DFT results

Crystal  Space group  Case  Functional  Magnetic moment per atom [μB/atom]
BaCuMnSe<sub>3</sub>(110) surface  Cmcm  thickness t = 3.8 Å  r²SCAN  0.67
CoPt2  I4/mmm  (100) surface, 5.4 Å film  HISS  0.98
Ti3Fe4Ga  P4/mmm  (110) surface, 6.2 Å film  GGA-PBEsol  0.39
IrCo<sub>5</sub>(010) surface  Cm  thickness t = 7.6 Å  vdW-DF-cx  1.49
Cs<sub>2</sub>MoOBr<sub>5</sub>(100) surface  I4mm  thickness t = 7.5 Å  HSE  0.11
Mg<sub>2</sub>FeGa<sub>3</sub>(10-10) surface  P6<sub>3</sub>/mmc  thickness t = 9.0 Å  HSE  0.42
Ce<sub>2</sub>Ni<sub>2</sub>Sn(010) surface  Immm  thickness t = 5.8 Å  r²SCAN  0.30
VOF(001) surface  P4<sub>1</sub>2<sub>1</sub>2  thickness t = 4.6 Å  WC  0.67
MnGaSi  I4/mmm  (101) surface, 8.7 Å film  HSE  0.57
FeIr<sub>5</sub>(010) surface  Cm  thickness t = 5.4 Å  GGA-PBEsol  0.52
Ta<sub>2</sub>Nb  -  (10-10) slab, film thickness ~12 Å, {211}-oriented with respect to the parent cubic axes, Cr in place of the outermost Ta  r²SCAN  0.66
Fe<sub>3</sub>Ni<sub>8</sub>  C2/m  -  HSE  1.43
MnCoPtGa  -  (110) slab, ~8 Å thick, outermost Co replaced by Ir  HSE  1.32
SmCoGe  Pnma  (100) surface, 10.9 Å film  GGA-PBEsol  1.80
Sr<sub>3</sub>CaFePtO<sub>8</sub>  Amm2  -  r²SCAN  0.30
Gd<sub>2</sub>AgZn(110) surface  P4/mmm  thickness t = 5.1 Å  GGA-PBEsol  3.68